DFT results

At the r²SCAN+U level, Cs2CrF6 (Fm-3m) shows a compression modulus of 18 GPa.
At the DFT-r2SCAN level, Dy₂Co₃Si₅ (C2/c, #15) shows a compression modulus of 151 GPa.
At the DFT-r2SCAN level, Cs₂GaH₃P₄O₁₄ (P2₁/c, #14) shows a compression modulus of 30 GPa.
At the DFT-r2SCAN level, MgZr₃ (P4/mmm, #123) shows a compression modulus of 75 GPa.
At the DFT-r2SCAN level, Ag3SeO3F3 (R3) shows a compression modulus of 66 GPa.
At the DFT-r2SCAN level, RbLaTiO₄ (P4/nmm, #129) shows a compression modulus of 88 GPa.
At the DFT-r2SCAN level, NbRh6Sn (P4/mmm) shows a compression modulus of 244 GPa.
At the r²SCAN+U+rVV10 level, FeH₂C₈O₈F₁₂ (P1̄, #2) shows a compression modulus of 12 GPa.
According to DFT-r2SCAN, Mg₃GaSn₄ (Pmmm, #47) has a compression modulus of 51 GPa.
According to r²SCAN+U, AgMnPdO₄ (Imma, #74) has a compression modulus of 149 GPa.
At the r²SCAN+U level, Mn₅O₈ (C2/m, #12) shows a compression modulus of 157 GPa.
According to DFT-r2SCAN, TiTaInC (P6̄m2, #187) has a compression modulus of 166 GPa.